{"formula": "Ge(100)-2×1 saturated with one OH and one H per dimer (OH groups aligned on one side of the row)", "case": "band of the N-C stretch of CH3 bonded to N (mixed with the N-C stretch of CH2 bonded to C and N; the higher in wavenumber of 2 such; 3 modes per cell) at the reacting site after the step O-H* + Hf(NEtMe)4 → O-Hf(NEtMe)3* + HNEtMe, 1.3 nm² supercell", "xc": "r2SCAN+rVV10", "remark": "the product may have lower forms", "lowest harmonic normal-mode frequency within the band [1/cm]": 1138, "ω_harm (highest mode of the band) [1/cm]": 1173, "harmonic vibrational frequency for an electric field normal to the surface [1/cm]": 1156, "harmonic frequency ω as probed by a surface-parallel IR field [1/cm]": 1148}
{"formula": "the aqueous oxidation of the Si-Ge bond of SiH(GeH3)(OH)-GeH3 (a cluster model of SiGe) by H2O2 with NH3", "case": "3 further explicit waters, etchant at 1 mol/L, its parts already together, multistep oxidation", "xc": "ωB97M-V/C-PCM//B3LYP-D4", "remark": "this method missed its lab check; the change with temperature is unreliable; ωB97M-V's barriers for Ge and SiGe are far above those from measured etch rates", "log10 of the pseudo-first-order Eyring rate constant per bond in s⁻¹ at 80 °C and 1 mol/L preassociated etchant": 4.0}
{"formula": "monoclinic HfO₂", "case": "Ag dopant on a Hf site (Ag_{Hf}), charge +2, spin 1/2, about C1 symmetry, nucleus: O with 3 Hf at 2.06 to 2.11 Å, 2.61 Å from the atom with the most spin", "xc": "r2SCAN on HSE06 geometries", "remark": "in a test radical the isotropic part was over 25% off the all-electron value", "isotropic ¹⁷O HFCC [MHz]": -18.7, "anisotropic ¹⁷O hyperfine coupling constant b (A∥ = a + 2b) [MHz]": -19.5}
{"formula": "Mn_n cluster (n = 4) on silylated α-cristobalite SiO₂(101) (OSiMe3 coverage 2.4 nm⁻², OH coverage 2.4 nm⁻²)", "case": "lowest-energy structure lying parallel to the surface", "xc": "r2SCAN+rVV10", "remark": "the flat form may be barely stable, or a saddle; the flat form isn't level", "shortest Mn-Mn distance in the cluster [Å]": 2.73, "distance to the nearest surface H atom [Å]": 2.71, "total Bader charge of the cluster [e]": 0.14, "sum of the Hirshfeld spin moments of the cluster atoms [Bohr magnetons]": 9.8, "cluster/support interaction energy with the isolated cluster kept at its adsorbed geometry (positive for attraction) [eV]": 0.46}
{"formula": "Co", "sg": "Fm3̄m", "case": "In solute atom at the (111) surface, In adsorbed against a close-packed step (type B, triangular microfacet), adatom spacing 7.3 Å along the step, unreconstructed vicinal (332) with 11.3 Å terraces", "xc": "DFT (PBEsol)", "remark": "converged only to about 0.04 eV", "work function minus that of the bare surface [eV]": -0.12}
{"formula": "freestanding monolayer h-BN", "case": "one impact of a neutral 15 eV Ar atom, incident along the normal, aimed at a point 0.1 Å from the middle of the widest gap between the top atoms, on a line that passes 1.35 Å from N at the top and 1.38 Å from B at the top, slab at 0 K, at the moment of the greatest force on the projectile", "xc": "PBEsol on r2SCAN geometries", "remark": "not checked against measurements; one trajectory, not a mean", "E_pot relative to the resting slab plus the isolated projectile [eV]": 8.18}
{"formula": "monoclinic HfO2(001) on amorphous SiO2", "case": "Hf atom (bonded to 6 O at 1.90 to 2.79 Å; 2.4 Å from the defect's centre; 0.9 Å into the monoclinic HfO2 from the interface) at an O vacancy (charge +2; 2.5 Å into the monoclinic HfO2 from the interface) in a stack", "xc": "HSE06 ΔSCF", "remark": "atoms' shifts narrowly missed their lab check; one small model of the interface; the frozen core made Hf's shifts 21% too large in test molecules", "ΔEB(Hf 4f) relative to the same atom in the defect-free system [eV]": 0.85}
{"formula": "rearranged form of fluorinated β-Ga2O3(010), with terminal F and bridging F", "case": "recoil ejection of O from the surface, kick along the outward normal to the O atom, which has 4 O-Ga bonds to the surface and lies 3.01 Å below the highest atom, 1.37 nm² cell at 0 K, one trajectory after a recoil of 11.9 eV", "xc": "r2SCAN molecular dynamics", "peak pull-back force F_max(O) [eV/Å]": 6.96, "oxygen height increase Δh at peak force [Å]": 0.80, "exit angle relative to the surface normal as the oxygen breaks free [°]": 13, "lateral translational energy of O upon detachment from the surface [eV]": 0.05, "kinetic energy Ek of the slab as the oxygen atom comes free of the surface [eV]": 1.48, "max atomic displacement (slab atoms, at the time of O escape) [Å]": 1.43}